First-principles data

Within GFN1-xTB (tight binding), As4Ga7HgP4 (P1) (mid pair) (remark: doubtful: the cell, or its vacuum, may be too small for this result) is found to have a pair interaction energy (negative = attractive) of 0.000 eV.
In3Zn2Ga10P15 (P1) (close pair) was studied in GFN1-xTB (tight binding), where its pair interaction energy (negative = attractive) equals 0.074 eV.
Ag3Mn3Na3STe5 (P31m) (mid pair) was studied in r2SCAN+rVV10 (remark: not the ground state; doubtful: it includes the strain energy of another functional's geometry), where its pair interaction energy (negative = attractive) equals -0.072 eV.
Within DFT (LDA), P2Sb12Se14Te7 (P1) (near pair) (remark: doubtful: it includes the strain energy of another functional's geometry) is found to have a pair interaction energy (negative = attractive) of -0.002 eV.
Within r2SCAN+D3(BJ)-ATM+SOC, HfIn7Pt12 (P3m1) (distant pair) (remark: doubtful: it includes the strain energy of another functional's geometry) is found to have a pair interaction energy (negative = attractive) of -0.431 eV.
Within PET-MAD-S 1.6 (machine-learned potential), C13F2Hf3Mo3Zr9 (P1) (distant pair) (remark: doubtful: the cell, or its vacuum, may be too small for this result) is found to have a pair interaction energy (negative = attractive) of -0.216 eV.
Ag4GaMg4Zn7 (Immm) (mid pair) was studied in DFT-HSE06 (remark: doubtful: it includes the strain energy of another functional's geometry), where its pair interaction energy (negative = attractive) equals 0.013 eV.
Al7Rh8Sb (I4/mmm) (near pair) was studied in DFT-r2SCAN (remark: doubtful), where its pair interaction energy (negative = attractive) equals -0.329 eV.
As9Ga3La6Pt2Rh10 (P2) (distant pair) was studied in DFT-HSE06 (remark: doubtful: it includes the strain energy of another functional's geometry), where its pair interaction energy (negative = attractive) equals -0.502 eV.
B6Nb7S (P-1) (near pair) was studied in DFT-PBEsol (remark: doubtful), where its pair interaction energy (negative = attractive) equals 0.209 eV.
Within DFT-HSE06, Mg2Cd2Zn4AsTe7 (P1) (close pair) (remark: doubtful: it includes the strain energy of another functional's geometry) is found to have a pair interaction energy (negative = attractive) of -0.088 eV.
CoGa7N8 (P4/mmm) (distant pair) was studied in MACE-MPA-0 (machine-learned potential), where its pair interaction energy (negative = attractive) equals 0.269 eV.
Within BEEF-vdW, Al8NbPt6 (Cm) (mid pair) (remark: doubtful: it includes the strain energy of another functional's geometry) is found to have a pair interaction energy (negative = attractive) of -0.787 eV.
PdPt11Te6 (P1) (near pair) was studied in DFT-PBEsol (remark: doubtful: the cells may differ in a second way, such as a distortion that only some of them made, so their differences needn't come from the stated change), where its pair interaction energy (negative = attractive) equals 0.165 eV.
Within DFT-PBEsol, Cd4O7SeZn4 (R3m) (distant pair) is found to have a pair interaction energy (negative = attractive) of -0.796 eV.
Ti17Sn (Cmme) (far pair) was studied in DFT-HSE06 (remark: doubtful: it includes the strain energy of another functional's geometry), where its pair interaction energy (negative = attractive) equals 0.081 eV.
C4Ga4Mn2MoTa5 (P3m1) (mid pair) was studied in DFT-PBEsol (remark: doubtful: the reference from which the result counts may be unsound), where its pair interaction energy (negative = attractive) equals -0.009 eV.
Within DFT-r2SCAN, AlCu2Mg9Pd4 (P1) (near pair) (remark: doubtful: the reference from which the result counts may be unsound) is found to have a pair interaction energy (negative = attractive) of 0.085 eV.
Cd8LuS9 (Cm) (mid pair) was studied in DFT-HSE06 (remark: doubtful: it includes the strain energy of another functional's geometry), where its pair interaction energy (negative = attractive) equals 0.463 eV.
Within r2SCAN+rVV10, Ca2Cl11Ge2INa4 (P1) (near pair) is found to have a pair interaction energy (negative = attractive) of 0.009 eV.
AuC8Si7 (P1) (mid pair) was studied in DFT (LDA) (remark: doubtful: it includes the strain energy of another functional's geometry), where its pair interaction energy (negative = attractive) equals -0.571 eV.
Within DFT-HSE06, Al4IIn4S7 (P1) (near pair) (remark: doubtful: it includes the strain energy of another functional's geometry) is found to have a pair interaction energy (negative = attractive) of 0.402 eV.
Within rev-vdW-DF2, C9GeMo2Si6W2 (Cm) (distant pair) (remark: doubtful: it includes the strain energy of another functional's geometry) is found to have a pair interaction energy (negative = attractive) of -0.084 eV.
Within MS-B86bl, BiMg7Te8 (Cm) (near pair) (remark: doubtful: the cell's symmetry or starting geometry may have kept it from a lower structure) is found to have a pair interaction energy (negative = attractive) of -1.361 eV.